Relaxed structures from a DFT study of CO adsorbed on Rh(211) precovered with 5.6 C per nm²

They can include metastable forms and reference structures, such as a clean host or a free molecule. Learned potentials proposed many of the starting structures, and made any amorphous part.

A slab (C7ORh72), relaxed in rev-vdW-DF2 with the first 36 atoms held:
80
Lattice="10.4379 0 0 -2.0876 10.227 0 0 0 25" pbc="T T F"
Rh 9.394 0.852 6
Rh 7.307 2.557 6
Rh 5.219 4.261 6
Rh 3.131 5.966 6
Rh 1.044 7.67 6
Rh -1.044 9.375 6
Rh 3.479 0 6.778
Rh 1.392 1.704 6.778
Rh -0.696 3.409 6.778
Rh 7.654 5.114 6.778
Rh 5.567 6.818 6.778
Rh 3.479 8.523 6.778
Rh 5.915 0.852 7.556
Rh 3.827 2.557 7.556
Rh 1.74 4.261 7.556
Rh -0.348 5.966 7.556
Rh 8.002 7.67 7.556
Rh 5.915 9.375 7.556
Rh 0 0 8.334
Rh 8.35 1.704 8.334
Rh 6.263 3.409 8.334
Rh 4.175 5.114 8.334
Rh 2.088 6.818 8.334
Rh 0 8.523 8.334
Rh 2.436 0.852 9.112
Rh 0.348 2.557 9.112
Rh 8.698 4.261 9.112
Rh 6.611 5.966 9.112
Rh 4.523 7.67 9.112
Rh 2.436 9.375 9.112
Rh 6.959 0 9.89
Rh 4.871 1.704 9.89
Rh 2.783 3.409 9.89
Rh 0.696 5.114 9.89
Rh -1.392 6.818 9.89
Rh 6.959 8.523 9.89
Rh 9.393 0.843 10.628
Rh 7.283 2.533 10.646
Rh 5.213 4.257 10.623
Rh 3.11 5.942 10.634
Rh 1.033 7.669 10.622
Rh -1.047 9.367 10.628
Rh 1.38 1.681 11.422
Rh 9.73 3.38 11.427
Rh 7.631 5.084 11.427
Rh 5.548 6.803 11.427
Rh 3.458 8.509 11.422
Rh 1.372 10.216 11.432
Rh 5.887 0.848 12.17
Rh 3.803 2.543 12.206
Rh 1.735 4.241 12.175
Rh -0.354 5.91 12.179
Rh 7.971 7.616 12.177
Rh 5.861 9.358 12.207
Rh 8.321 1.774 13.046
Rh 4.143 5.164 13.005
Rh 2.175 6.829 13.037
Rh 0.009 0.012 13.085
Rh 6.304 3.43 13.054
Rh 0.057 8.54 13.083
Rh 8.691 4.247 13.748
Rh 2.453 9.414 13.726
Rh 2.451 0.904 13.824
Rh 0.351 2.597 13.778
C 8.613 0.055 13.924
C 4.484 3.47 13.914
Rh 6.637 5.906 13.867
C 0.434 6.677 13.91
Rh 4.466 7.685 13.89
C 8.692 8.401 13.898
Rh 4.85 1.667 14.626
Rh 0.874 4.974 14.631
Rh 6.82 0.065 14.668
C 1.979 2.494 14.774
Rh -1.334 6.69 14.757
Rh 6.969 8.55 14.853
C 5.781 7.051 15.081
Rh 3.121 3.852 15.271
C 5.91 1.034 16.205
O 6.045 1.182 17.36

A slab (C7ORh72), relaxed in rev-vdW-DF2 with the first 36 atoms held:
80
Lattice="10.4379 0 0 -2.0876 10.227 0 0 0 25" pbc="T T F"
Rh 9.394 0.852 6
Rh 7.307 2.557 6
Rh 5.219 4.261 6
Rh 3.131 5.966 6
Rh 1.044 7.67 6
Rh -1.044 9.375 6
Rh 3.479 0 6.778
Rh 1.392 1.704 6.778
Rh -0.696 3.409 6.778
Rh 7.654 5.114 6.778
Rh 5.567 6.818 6.778
Rh 3.479 8.523 6.778
Rh 5.915 0.852 7.556
Rh 3.827 2.557 7.556
Rh 1.74 4.261 7.556
Rh -0.348 5.966 7.556
Rh 8.002 7.67 7.556
Rh 5.915 9.375 7.556
Rh 0 0 8.334
Rh 8.35 1.704 8.334
Rh 6.263 3.409 8.334
Rh 4.175 5.114 8.334
Rh 2.088 6.818 8.334
Rh 0 8.523 8.334
Rh 2.436 0.852 9.112
Rh 0.348 2.557 9.112
Rh 8.698 4.261 9.112
Rh 6.611 5.966 9.112
Rh 4.523 7.67 9.112
Rh 2.436 9.375 9.112
Rh 6.959 0 9.89
Rh 4.871 1.704 9.89
Rh 2.783 3.409 9.89
Rh 0.696 5.114 9.89
Rh -1.392 6.818 9.89
Rh 6.959 8.523 9.89
Rh 9.392 0.838 10.62
Rh 7.283 2.532 10.643
Rh 5.218 4.265 10.617
Rh 3.106 5.938 10.641
Rh 1.036 7.663 10.62
Rh -1.045 9.369 10.62
Rh 1.38 1.681 11.423
Rh 9.73 3.379 11.412
Rh 7.633 5.09 11.421
Rh 5.553 6.809 11.422
Rh 3.457 8.507 11.419
Rh 1.377 10.214 11.432
Rh 5.883 0.851 12.185
Rh 3.828 2.535 12.187
Rh 1.734 4.231 12.198
Rh -0.361 5.916 12.175
Rh 7.97 7.621 12.177
Rh 5.863 9.363 12.211
Rh 8.331 1.776 13.048
Rh 4.168 5.166 13.003
Rh -0.001 0.014 13.084
Rh 6.322 3.418 13.052
Rh 2.171 6.812 13.062
Rh 0.053 8.53 13.074
Rh 0.329 2.572 13.694
Rh 2.47 9.376 13.719
Rh 2.39 0.804 13.801
Rh 8.68 4.257 13.758
C 8.608 0.061 13.937
C 4.558 3.498 13.897
Rh 6.639 5.913 13.866
C 0.418 6.679 13.902
Rh 4.473 7.675 13.881
C 8.679 8.409 13.899
Rh 6.814 0.057 14.661
Rh 2.714 3.413 14.674
Rh 0.685 4.938 14.654
Rh 4.842 1.707 14.793
Rh -1.365 6.711 14.767
Rh 6.963 8.562 14.87
C 5.785 7.055 15.084
C 2.98 1.65 15.347
C 6.148 1.051 16.237
O 6.363 1.279 17.365

A slab (C7ORh72), relaxed in rev-vdW-DF2 with the first 36 atoms held:
80
Lattice="10.4379 0 0 -2.0876 10.227 0 0 0 25" pbc="T T F"
Rh 9.394 0.852 6
Rh 7.307 2.557 6
Rh 5.219 4.261 6
Rh 3.131 5.966 6
Rh 1.044 7.67 6
Rh -1.044 9.375 6
Rh 3.479 0 6.778
Rh 1.392 1.704 6.778
Rh -0.696 3.409 6.778
Rh 7.654 5.114 6.778
Rh 5.567 6.818 6.778
Rh 3.479 8.523 6.778
Rh 5.915 0.852 7.556
Rh 3.827 2.557 7.556
Rh 1.74 4.261 7.556
Rh -0.348 5.966 7.556
Rh 8.002 7.67 7.556
Rh 5.915 9.375 7.556
Rh 0 0 8.334
Rh 8.35 1.704 8.334
Rh 6.263 3.409 8.334
Rh 4.175 5.114 8.334
Rh 2.088 6.818 8.334
Rh 0 8.523 8.334
Rh 2.436 0.852 9.112
Rh 0.348 2.557 9.112
Rh 8.698 4.261 9.112
Rh 6.611 5.966 9.112
Rh 4.523 7.67 9.112
Rh 2.436 9.375 9.112
Rh 6.959 0 9.89
Rh 4.871 1.704 9.89
Rh 2.783 3.409 9.89
Rh 0.696 5.114 9.89
Rh -1.392 6.818 9.89
Rh 6.959 8.523 9.89
Rh 9.394 0.85 10.616
Rh 7.283 2.53 10.642
Rh 5.219 4.259 10.629
Rh 3.116 5.946 10.636
Rh 1.032 7.668 10.618
Rh -1.046 9.369 10.624
Rh 1.381 1.688 11.411
Rh 9.726 3.378 11.421
Rh 7.63 5.081 11.448
Rh 5.548 6.79 11.437
Rh 3.459 8.509 11.408
Rh 1.367 10.211 11.421
Rh 5.883 0.84 12.181
Rh 3.789 2.543 12.189
Rh 1.735 4.245 12.164
Rh -0.359 5.899 12.189
Rh 7.966 7.623 12.191
Rh 5.876 9.351 12.172
Rh 8.32 1.783 13.032
Rh 6.287 3.392 13.031
Rh 2.155 6.837 13.005
Rh 0.029 0.051 13.056
Rh 4.143 5.149 13.094
Rh 0.029 8.516 13.09
Rh 2.429 9.397 13.7
Rh 2.464 0.876 13.82
Rh 0.378 2.589 13.781
C 8.602 0.055 13.88
C 4.501 3.344 13.902
Rh 8.744 4.196 13.872
C 0.463 6.651 13.933
Rh 4.476 7.7 13.864
C 8.643 8.474 13.905
Rh 6.564 5.966 13.987
Rh 6.809 0.007 14.598
Rh 0.957 4.944 14.618
Rh 4.843 1.599 14.651
C 2.029 2.49 14.746
Rh 6.91 8.573 14.768
Rh -1.284 6.805 14.862
C 4.778 6.07 14.95
C 7.945 5.342 15.111
Rh 3.197 3.795 15.346
O 4.404 5.611 16.02

A slab (C7ORh72), relaxed in rev-vdW-DF2 with the first 36 atoms held:
80
Lattice="10.4379 0 0 -2.0876 10.227 0 0 0 25" pbc="T T F"
Rh 9.394 0.852 6
Rh 7.307 2.557 6
Rh 5.219 4.261 6
Rh 3.131 5.966 6
Rh 1.044 7.67 6
Rh -1.044 9.375 6
Rh 3.479 0 6.778
Rh 1.392 1.704 6.778
Rh -0.696 3.409 6.778
Rh 7.654 5.114 6.778
Rh 5.567 6.818 6.778
Rh 3.479 8.523 6.778
Rh 5.915 0.852 7.556
Rh 3.827 2.557 7.556
Rh 1.74 4.261 7.556
Rh -0.348 5.966 7.556
Rh 8.002 7.67 7.556
Rh 5.915 9.375 7.556
Rh 0 0 8.334
Rh 8.35 1.704 8.334
Rh 6.263 3.409 8.334
Rh 4.175 5.114 8.334
Rh 2.088 6.818 8.334
Rh 0 8.523 8.334
Rh 2.436 0.852 9.112
Rh 0.348 2.557 9.112
Rh 8.698 4.261 9.112
Rh 6.611 5.966 9.112
Rh 4.523 7.67 9.112
Rh 2.436 9.375 9.112
Rh 6.959 0 9.89
Rh 4.871 1.704 9.89
Rh 2.783 3.409 9.89
Rh 0.696 5.114 9.89
Rh -1.392 6.818 9.89
Rh 6.959 8.523 9.89
Rh 9.374 0.828 10.647
Rh 7.307 2.552 10.623
Rh 5.2 4.237 10.631
Rh 3.12 5.955 10.623
Rh 1.038 7.657 10.626
Rh -1.038 9.362 10.623
Rh 1.393 1.68 11.415
Rh 9.724 3.375 11.427
Rh 7.638 5.093 11.432
Rh 5.555 6.802 11.408
Rh 3.458 8.497 11.428
Rh 1.383 10.192 11.433
Rh 5.896 0.826 12.175
Rh 3.819 2.542 12.19
Rh 1.74 4.199 12.209
Rh -0.376 5.902 12.179
Rh 7.956 7.65 12.203
Rh 5.894 9.363 12.172
Rh 10.425 0.052 13.025
Rh 6.255 3.457 13.01
Rh 4.279 5.111 13.034
Rh 8.395 1.699 13.055
Rh 2.157 6.829 13.088
Rh 0.018 8.519 13.093
Rh 4.555 7.677 13.719
Rh 2.484 0.841 13.779
Rh 0.352 2.558 13.827
Rh 2.434 9.394 13.753
C 6.606 1.753 13.916
Rh 8.744 4.195 13.859
C 2.553 4.948 13.909
Rh 6.569 5.977 13.885
C 0.341 6.688 13.907
C 8.613 8.577 13.923
Rh 4.809 1.733 14.599
Rh 4.805 10.149 14.627
Rh 6.816 8.584 14.66
C 1.979 2.347 14.813
Rh 0.791 5.013 14.767
Rh -1.376 6.854 14.868
C 7.889 5.348 15.071
Rh 3.212 3.659 15.209
C 5.927 9.57 16.184
O 6.069 9.753 17.333

A slab (C7ORh72), relaxed in rev-vdW-DF2 with the first 36 atoms held:
80
Lattice="10.4379 0 0 -2.0876 10.227 0 0 0 25" pbc="T T F"
Rh 9.394 0.852 6
Rh 7.307 2.557 6
Rh 5.219 4.261 6
Rh 3.131 5.966 6
Rh 1.044 7.67 6
Rh -1.044 9.375 6
Rh 3.479 0 6.778
Rh 1.392 1.704 6.778
Rh -0.696 3.409 6.778
Rh 7.654 5.114 6.778
Rh 5.567 6.818 6.778
Rh 3.479 8.523 6.778
Rh 5.915 0.852 7.556
Rh 3.827 2.557 7.556
Rh 1.74 4.261 7.556
Rh -0.348 5.966 7.556
Rh 8.002 7.67 7.556
Rh 5.915 9.375 7.556
Rh 0 0 8.334
Rh 8.35 1.704 8.334
Rh 6.263 3.409 8.334
Rh 4.175 5.114 8.334
Rh 2.088 6.818 8.334
Rh 0 8.523 8.334
Rh 2.436 0.852 9.112
Rh 0.348 2.557 9.112
Rh 8.698 4.261 9.112
Rh 6.611 5.966 9.112
Rh 4.523 7.67 9.112
Rh 2.436 9.375 9.112
Rh 6.959 0 9.89
Rh 4.871 1.704 9.89
Rh 2.783 3.409 9.89
Rh 0.696 5.114 9.89
Rh -1.392 6.818 9.89
Rh 6.959 8.523 9.89
Rh 9.369 0.83 10.646
Rh 7.295 2.553 10.626
Rh 5.213 4.248 10.621
Rh 3.113 5.941 10.635
Rh 1.032 7.668 10.621
Rh -1.042 9.367 10.624
Rh 1.376 1.689 11.415
Rh 9.714 3.385 11.42
Rh 7.635 5.093 11.433
Rh 5.557 6.792 11.412
Rh 3.457 8.507 11.42
Rh 1.373 10.205 11.443
Rh 5.893 0.813 12.177
Rh 3.77 2.546 12.197
Rh 1.728 4.246 12.175
Rh -0.357 5.912 12.188
Rh 7.959 7.653 12.204
Rh 5.895 9.356 12.174
Rh 10.42 0.054 13.028
Rh 8.39 1.704 13.048
Rh 4.151 5.197 13.049
Rh 2.163 6.837 13.034
Rh 6.259 3.457 13.057
Rh 0.017 8.528 13.085
Rh 4.522 7.678 13.729
Rh 2.414 9.399 13.748
Rh 2.459 0.871 13.82
Rh 0.34 2.579 13.786
C 6.602 1.682 13.898
C 4.378 3.447 13.899
Rh 8.737 4.216 13.859
Rh 6.556 6 13.883
C 0.432 6.696 13.939
C 8.637 8.573 13.934
Rh 0.895 4.977 14.61
Rh 4.829 10.127 14.631
Rh 4.819 1.699 14.727
Rh 6.831 8.566 14.661
C 1.954 2.428 14.804
Rh -1.33 6.849 14.846
C 7.887 5.384 15.055
Rh 3.084 3.806 15.296
C 5.969 9.559 16.191
O 6.124 9.759 17.335

A slab (C6Rh72), relaxed in rev-vdW-DF2 with the first 36 atoms held:
78
Lattice="10.4379 0 0 -2.0876 10.227 0 0 0 25" pbc="T T F"
Rh 9.394 0.852 6
Rh 7.307 2.557 6
Rh 5.219 4.261 6
Rh 3.131 5.966 6
Rh 1.044 7.67 6
Rh -1.044 9.375 6
Rh 3.479 0 6.778
Rh 1.392 1.704 6.778
Rh -0.696 3.409 6.778
Rh 7.654 5.114 6.778
Rh 5.567 6.818 6.778
Rh 3.479 8.523 6.778
Rh 5.915 0.852 7.556
Rh 3.827 2.557 7.556
Rh 1.74 4.261 7.556
Rh -0.348 5.966 7.556
Rh 8.002 7.67 7.556
Rh 5.915 9.375 7.556
Rh 0 0 8.334
Rh 8.35 1.704 8.334
Rh 6.263 3.409 8.334
Rh 4.175 5.114 8.334
Rh 2.088 6.818 8.334
Rh 0 8.523 8.334
Rh 2.436 0.852 9.112
Rh 0.348 2.557 9.112
Rh 8.698 4.261 9.112
Rh 6.611 5.966 9.112
Rh 4.523 7.67 9.112
Rh 2.436 9.375 9.112
Rh 6.959 0 9.89
Rh 4.871 1.704 9.89
Rh 2.783 3.409 9.89
Rh 0.696 5.114 9.89
Rh -1.392 6.818 9.89
Rh 6.959 8.523 9.89
Rh 9.373 0.828 10.644
Rh 7.308 2.55 10.622
Rh 5.2 4.238 10.631
Rh 3.119 5.955 10.621
Rh 1.037 7.657 10.626
Rh -1.041 9.364 10.623
Rh 1.392 1.68 11.415
Rh 9.725 3.376 11.424
Rh 7.636 5.088 11.433
Rh 5.554 6.8 11.399
Rh 3.455 8.495 11.42
Rh 1.375 10.192 11.427
Rh 5.888 0.832 12.158
Rh 3.817 2.541 12.194
Rh 1.738 4.2 12.207
Rh -0.377 5.904 12.182
Rh 7.96 7.643 12.188
Rh 5.896 9.361 12.183
Rh -0.011 0.058 13.02
Rh 8.403 1.705 13.046
Rh 6.254 3.452 13.015
Rh 4.275 5.11 13.027
Rh 2.151 6.832 13.084
Rh 0.016 8.527 13.098
Rh 4.554 7.668 13.703
Rh 2.438 9.398 13.748
Rh 2.487 0.84 13.782
Rh 0.35 2.564 13.83
C 6.627 1.739 13.918
Rh 8.743 4.197 13.861
C 2.551 4.955 13.908
Rh 6.564 5.967 13.883
C 0.337 6.7 13.912
C 8.583 8.588 13.923
Rh 4.83 1.708 14.603
Rh 6.796 8.573 14.622
Rh 4.821 10.131 14.563
C 1.969 2.338 14.82
Rh 0.791 5.022 14.766
Rh -1.384 6.868 14.863
C 7.889 5.355 15.07
Rh 3.217 3.642 15.181
